Calculated properties

At the HSE06 level, orthorhombic barium metatantalate (space group Cmcm) (temperature: 300) shows a lattice thermal conductivity along c at 300 K by the Boltzmann equation in HSE06 of 1.40 W/(m K).

At the r2SCAN+rVV10 level, rhombohedral Cu2SnBr6 (space group R-3) shows a lattice thermal conductivity along a at 300 K by the Boltzmann equation in r2SCAN of 1.10 W/(m K), a lattice thermal conductivity along b at 300 K by the Boltzmann equation in r2SCAN of 1.10 W/(m K), a lattice thermal conductivity along c at 300 K by the Boltzmann equation in r2SCAN of 0.46 W/(m K), a free path beyond which half of the heat is carried at 300 K by the Boltzmann equation in r2SCAN of 16.5 nm, a mean lattice thermal conductivity with one isotope of each element at 300 K by the Boltzmann equation in r2SCAN of 0.89 W/(m K) and a share of the heat-carrying phonons' scattering that is by four-phonon collisions at 300 K by the Boltzmann equation in r2SCAN of 18.6 %.

At the r²SCAN level, cubic Ti7TaN8 (space group Fm-3m) shows a density of 6.76 g/cm³, an energy above competing phases of 30 meV/atom, a cohesive energy of 6.78 eV/atom and a states at Fermi level of 0.39 per eV per atom.

At the r²SCAN level, the (120) face of tetragonal Hf5Te4 (space group I4/m) shows a work function of 3.44 eV.

At the r2SCAN+rVV10 level, tetragonal MnIrO4 (space group I41md) shows a magnetic moment of 0.00 μB per atom.

According to r²SCAN, monoclinic AgCdAlTe3 (space group Cc) has a magnetic moment of 0.00 μB per atom.

At the HSE06 with spin-orbit coupling where it matters, at 300 K level, tetragonal In2GeS (space group I-42d) shows a density-of-states mass of the electrons in HSE06 of 0.05 mₑ.

At the r²SCAN level, the (001) face of orthorhombic Sr2Mn2O5 (space group Pbam) shows a surface energy of 1.20 J/m².

According to r²SCAN, Mg4Au2In5 (space group P2/m) has a ratio of the second-greatest to the greatest of the three principal plasma energies of 0.82, a share of sunlight that a flat surface absorbs of 16 %, a transmittance of daylight through a film 10 nm thick of 18 %, a plasmonic quality −ε1/ε2 at 633 nm of 1.73, a reflectance at 633 nm of 85 % and a contrast of the reflectance between polarisations at 633 nm of 4 points.

At the HSE06 level, monoclinic AgGaTeS (space group Cc) shows a computed least direct gap of 1.58 eV, a computed band gap with spin-orbit coupling of 1.50 eV, a density of 5.39 g/cm³ and an energy above competing phases of 30 meV/atom.

According to r²SCAN, orthorhombic Nd3AuO (space group Cmcm) has a bulk modulus of 75 GPa.

At the r²SCAN level, tetragonal Fe3Pt4Ag (space group P4/mmm) shows a density of 15.13 g/cm³, an energy above competing phases of 14 meV/atom, a cohesive energy of 5.22 eV/atom and a states at Fermi level of 0.61 per eV per atom.